Calculated properties

Hartree-Fock predicts that AgAl3P2Se2 (P-4m2) has a theoretical smallest direct gap of 8.039 eV.
GW (G₀W₀@r2SCAN) predicts that C14H12O8S4 (P-1) has a theoretical smallest direct gap of 2.925 eV.
DD-r2SCANH gives BaCaBiBr (R-3m, #166) a theoretical smallest direct gap of 3.018 eV.
HSE06 predicts that CdGa2AsPO7 (R3, #146) has a theoretical smallest direct gap of 3.994 eV.